BeS (space group P-3m1) by r2SCAN+D3(BJ) -> electron effective mass 0.51 m_e
hexagonal diamond Si (space group P63/mmc) by sX-LDA -> electron effective mass 0.26 m_e [observed: Si (phase not stated): electron mass = 0.19 m_e (lowest value of the anisotropic mass)]
tetrabromosilane (SiBr<sub>4</sub>) (space group C2/c), at 8 GPa by HSE06+D3 -> electron effective mass 1.25 m_e
1:2 ordered perovskite barium magnesium tantalate by DFT-HSE06 -> electron effective mass 0.68 m_e
ScGe<sub>2</sub>BiTe<sub>5</sub> (space group P3m1) by DFT-HSE06 -> electron effective mass 0.25 m_e
Ca<sub>2</sub>SeF<sub>2</sub> (space group P-3m1), on the lattice of Ca2SF2 by DFT-HSE06 -> electron effective mass 0.59 m_e
CH7F5N6O2S (space group P-1) by rVV10 -> electron effective mass 3.18 m_e
sodium lithium scandium sulfide (NaLiSc<sub>2</sub>S<sub>4</sub>) (space group P3m1), -1.5% biaxial strain in the (0001) plane by DFT-HSE06 -> electron effective mass 0.72 m_e
K<sub>2</sub>SeF<sub>2</sub>Cl<sub>4</sub> (space group I4/mmm) by WC -> electron effective mass 0.86 m_e
C<sub>5</sub>N<sub>4</sub> (space group R3c), +2% biaxial strain in the (11-20) plane by r2SCAN+D3(BJ) (remark: doubtful) -> electron effective mass 2.23 m_e
Ge3Si3N8 (space group R3) by DFT (LDA) -> electron effective mass 0.47 m_e
vanadium molybdenum oxide (V<sub>2</sub>MoO<sub>8</sub>) (space group Cmm2), -1.5% uniaxial strain along [100] by DFT-PBEsol -> electron effective mass 1.05 m_e
C<sub>4</sub>Cl<sub>3</sub>CoO<sub>4</sub>Si (space group R3) by r2SCAN+rVV10 -> electron effective mass 6.61 m_e
PbZn4Se5 (space group I-4m2) by DFT-PBEsol -> electron effective mass 0.40 m_e
PbMg<sub>2</sub>Se<sub>2</sub>Te (space group Immm), +1.5% uniaxial strain along [001] by DFT-HSE06 -> electron effective mass 0.30 m_e
InAl<sub>3</sub>SbAs<sub>3</sub> (space group P3m1), +2% biaxial strain in the (0001) plane, other dimensions held by DFT-r2SCAN -> electron effective mass 0.10 m_e
scandium orthophosphate (ScPO<sub>4</sub>) (space group P6<sub>2</sub>22), on the lattice of AlPO4 by LAK -> electron effective mass 0.59 m_e
yttrium scandium indium nitride (YScInN<sub>3</sub>) (space group Imm2) by r2SCAN+rVV10 -> electron effective mass 0.41 m_e
Cs<sub>2</sub>CdSbH (space group P2<sub>1</sub>/m) by DFT (LDA) -> electron effective mass 0.34 m_e
rubidium aluminum phosphide (RbAlP) (space group C2/m), +0.8% uniaxial strain along [010] by DFT-HSE06 -> electron effective mass 0.45 m_e
carbon ditelluride (CTe<sub>2</sub>) (space group Pbcn), +0.8% biaxial strain in the (001) plane by HSE06+D3 (remark: doubtful) -> electron effective mass 0.76 m_e
cesium strontium fluoride (Cs<sub>2</sub>SrF<sub>4</sub>) (space group I4/mmm) by mBEEF -> electron effective mass 0.53 m_e
ScBiS3 (space group R3c), +1% biaxial strain in the (0001) plane by DFT-PBEsol (remark: doubtful) -> electron effective mass 0.75 m_e
C<sub>18</sub>H<sub>10</sub>Cl<sub>2</sub> (space group P-1), at 3 GPa by r2SCAN+D3(BJ)-ATM (remark: doubtful) -> electron effective mass 4.51 m_e
Ge<sub>6</sub>SnSe<sub>8</sub> (space group R-3), +2.4% shear strain between [1-100] and [0001] by rev-vdW-DF2 (remark: doubtful: the gap is so narrow that the bands may be inverted) -> electron effective mass 0.79 m_e
C<sub>5</sub>H<sub>13</sub>N<sub>3</sub>O<sub>3</sub> (space group P-1), -1% biaxial strain in the (001) plane by rVV10 (remark: doubtful: the cell isn't fully relaxed) -> electron effective mass 8.44 m_e
Cs<sub>2</sub>NaCoC<sub>6</sub>N<sub>6</sub> (space group Fm-3m), +3.6% biaxial strain in the (001) plane by DFT-r2SCAN (remark: doubtful: two programs disagree under PBEsol) -> electron effective mass 7.07 m_e
magnesium vanadium oxide (Mg<sub>3</sub>VO<sub>4</sub>) (space group Cmmm) by TASK (remark: doubtful) -> electron effective mass 1.69 m_e
magnesium lead zinc telluride (MgPb<sub>2</sub>Zn<sub>3</sub>Te<sub>6</sub>) (space group P3m1), on the lattice of MgHg2Zn3Te6 by DFT-PBEsol (remark: doubtful: the gap is so narrow that the bands may be inverted) -> electron effective mass 0.18 m_e
Ag<sub>2</sub>CdHfSSe<sub>3</sub> (space group Amm2) by DFT-r2SCAN -> electron effective mass 0.68 m_e
Fr4Mg2TeSe3 (space group Cm) by MS2 -> electron effective mass 0.24 m_e
strontium orthovanadate (Sr<sub>3</sub>V<sub>2</sub>O<sub>8</sub>) (space group C2) by DFT-PBEsol (remark: doubtful) -> electron effective mass 2.03 m_e